DFT results

Hf2Ir (space group I4/mmm), (100) surface plane, slab thickness = 8.1 Å; r²SCAN; work function: 3.82 eV
Ga3Al3AsSb5 (space group P3m1), neutral Ga_Sb center (site 1 of 5), supercell size: 36 atoms; GGA-PBEsol (remark: doubtful: the moment doesn't fit the electron count, so bands are partly filled on this k-mesh); net spin moment of the cell: 0.861 μB; largest spin moment on one atom: 0.068 μB
Ti2NbSb, (110) film, film thickness ~10 Å, plane indexed on the ordered lattice, Bi replacing the outermost Sb atoms; HSEsol; density of states within about 0.2 eV of the Fermi level: 0.554 states/eV per atom
Rb3RhF6 (space group P-1), neutral V_F center (site 1 of 3), supercell size: 30 atoms; GGA-PBEsol; net spin moment of the cell: 1 μB; largest spin moment on one atom: 0.583 μB
Cs6P2Se5S (space group Cm); GGA-PBEsol; energy of formation: -0.90 eV per atom
Ti2RuNi2Al5 (space group P4/mmm), Si substituting for Al (13-fold site), 1 in 20; r²SCAN; density of states within about 0.4 eV of the Fermi level: 0.548 states/eV per atom
MnS6F2 (space group C2/m), sheet, layer count 2; rVV10 (remark: not the ground state); cleavage energy: 0.46 J/m²
Ga7N2P2As3 (space group P1), O_N center (site 2 of 2), on 1 of 4 sublattice sites; MACE-MPA-0+D3(BJ) (machine-learned potential); substitution energy: -2.57 eV
Mg4AlGa3S10 (space group Cm); HSE06+D3(BJ) (remark: doubtful: it includes the strain energy of another functional's geometry); energy of mixing from Mg2Ga2S5 and Mg2Al2S5 in the P-3m1 structure: 0.086 meV/atom
MgZrSb2 (space group P-3m1); PET-OMat-S (machine-learned potential); bulk modulus: 60 GPa
Mn2Ga2Si (space group P-3m1), (0001) surface, 10.0 Å film; r2SCAN+SOC; net moment: 1.01 μB per atom
In4GaAl3N8 (space group P3m1), Sn substituting for Al (site 3 of 3), 1 in 9; r²SCAN; calculated widest gap near the Fermi level: 0.453 eV; calculated gap between filled and empty levels: 0.000 eV
BaPb3 (space group R-3m); PET-OMAD-S (machine-learned potential); energy of formation: -0.41 eV per atom [measured: formation enthalpy = -176 kJ/mol]
Ba6Pt2Au (space group P-31m), La_Ba center, on 1 of 18 sublattice sites; BEEF-vdW; density of states within about 0.4 eV of the Fermi level: 0.777 states/eV per atom
LaIr2Ge2 (space group P4/nmm), neutral V_Ge center (4-fold site), supercell size: 30 atoms; GGA-PBEsol; density of states within about 0.4 eV of the Fermi level: 0.555 states/eV per atom
Hf3Nb2C3N2, (110) film, about 9 Å thick (on the ordered crystal's own axes); r²SCAN; density of states within about 0.2 eV of the Fermi level: 0.267 states/eV per atom